Calculated properties

Calculations on CuGePS (space group R3m) with HSEsol (remark: without LO-TO splitting) yield a highest optical phonon frequency at Γ of 434 1/cm.
Calculations on Ge$_3$HfN$_8$Si$_2$ (space group R3m) with PET-OMat-S (machine-learned potential) (remark: without LO-TO splitting) yield a highest optical phonon frequency at Γ of 960 1/cm.
With r2SCAN, we obtain for Ruddlesden–Popper K$_2$O$_7$SrTa$_2$ (at 12 GPa) (remark: without LO-TO splitting) a highest optical phonon frequency at Γ of 863 1/cm.
With LDA, we obtain for AlB2-type B$_2$Mg (space group P6/mmm) (remark: without LO-TO splitting) a highest optical phonon frequency at Γ of 709 1/cm.
Calculations on AlAsGa$_3$Sb$_3$ (space group P3m1) with r2SCAN (remark: without LO-TO splitting) yield a highest optical phonon frequency at Γ of 330 1/cm.
With r2SCAN, we obtain for CsF$_4$O$_2$OsRb (space group Cm) (-1.5% biaxial strain in the (001) plane) (remark: without LO-TO splitting) a highest optical phonon frequency at Γ of 953 1/cm.
With rVV10, we obtain for Bi4Sb2S3 (space group P-3m1) (+2.25% biaxial strain in the (0001) plane) (remark: without LO-TO splitting) a highest optical phonon frequency at Γ of 195 1/cm.
With r2SCAN, we obtain for SrLuAgSe3 (space group Cmcm) (remark: without LO-TO splitting) a highest optical phonon frequency at Γ of 189 1/cm.
Calculations on Cd3ZnO4 (space group Pm) (+1.8% shear strain between [001] and [010]) with r2SCAN (remark: without LO-TO splitting) yield a highest optical phonon frequency at Γ of 511 1/cm.
Calculations on AlTi$_2$W (space group P4/mmm) with PBEsol (remark: without LO-TO splitting) yield a highest optical phonon frequency at Γ of 315 1/cm.
Calculations on CdGa$_2$Sc$_3$ (space group P4/mmm) with PBEsol (remark: without LO-TO splitting) yield a highest optical phonon frequency at Γ of 229 1/cm.
Calculations on Co$_7$In (space group Fm$\bar{3}$m) with HSEsol (remark: without LO-TO splitting) yield a highest optical phonon frequency at Γ of 310 1/cm.
With PBEsol, we obtain for Mg3ScAg4 (space group P4/mmm) (remark: without LO-TO splitting) a highest optical phonon frequency at Γ of 249 1/cm.
Calculations on TaFeNiAl (space group F-43m) with PET-OMat-S (machine-learned potential) (remark: without LO-TO splitting) yield a highest optical phonon frequency at Γ of 307 1/cm.
Calculations on Sr4SeTe3 (space group Cmmm) with CAM-B3LYP (remark: without LO-TO splitting) yield a highest optical phonon frequency at Γ of 159 1/cm.
Calculations on GaNbO$_4$ (space group Pnc2) with r2SCAN (remark: without LO-TO splitting) yield a highest optical phonon frequency at Γ of 854 1/cm.